Computed values

TaTi$_{2}$SnSe$_{8}$ in P2/m | r²SCAN+D3(BJ) | minimum distance from Ta to its nearest neighbors: 2.571 Å | first-shell Ta bond distance (max.): 2.597 Å